First-principles data

tetragonal CsZn4GeAs2 [P4/mmm] was studied in r²SCAN, where its highest vibration at Γ, without the longitudinal shift equals 221 cm⁻¹, its lowest optical vibration equals 50 cm⁻¹ and its frequency of Cs in step with its own copies equals 52 cm⁻¹. KRh<sub>2</sub>P<sub>2</sub> [I4/mmm] was studied in r²SCAN, where its highest vibration at Γ, without the longitudinal shift equals 395 cm⁻¹, its lowest optical vibration equals 97 cm⁻¹ and its frequency of K in step with its own copies equals 103 cm⁻¹.